First-principles data

Task: estimate the r2SCAN result for CaFeO3 (Pnma).
Answer: min. optical phonon freq. (Γ point) -250 cm-1 and frequency of the highest optical mode at q = 0 neglecting LO–TO splitting 566 cm-1